First-principles data

When Ti4NbN5 (C2/m, no. 12) is calculated with WC, the density of states N(E) averaged over approximately EF ± 0.2 eV is 0.432 states/eV per atom.
When ZrAu2 (I4/mmm) is calculated with DFT-PBE, the density of states N(E) averaged over approximately EF ± 0.2 eV is 0.544 states/eV per atom and the mean carrier speed at the Fermi energy is 2.449 10⁵ m/s.
We ran WC on PtNi3Si4 (Pm, no. 6) and found that its density of states N(E) averaged over approximately EF ± 0.2 eV is 0.284 states/eV per atom.
We ran TPSS on NbWCN (Pmma, no. 51) (-4.5% biaxial strain parallel to (001)) and found that its density of states N(E) averaged over approximately EF ± 0.2 eV is 0.227 states/eV per atom, its E_strain is 103.0 meV/atom and its avg. in-plane stress (+ = tension) is -36.19 GPa.
We ran vdW-DF2 on Sr2LaBiO6 (P4/mmm, no. 123) (remark: doubtful) and found that its density of states N(E) averaged over approximately EF ± 0.2 eV is 0.277 states/eV per atom.
When AuCu3-type lanthanum tristannide is calculated with DFT-PBEsol (remark: doubtful), the density of states N(E) averaged over approximately EF ± 0.2 eV is 0.605 states/eV per atom and the mean carrier speed at the Fermi energy is 5.581 10⁵ m/s.
We ran DFT-PBE on FeCoAu (Pmm2, no. 25) and found that its density of states N(E) averaged over approximately EF ± 0.2 eV is 0.899 states/eV per atom, its spin polarization near the Fermi level is -65.71 % and its maximum local spin moment is 2.799 μB.
We ran DFT-PBEsol on InPS2 (P-6m2, no. 187) and found that its density of states N(E) averaged over approximately EF ± 0.2 eV is 0.332 states/eV per atom and its mean carrier speed at the Fermi energy is 6.273 10⁵ m/s.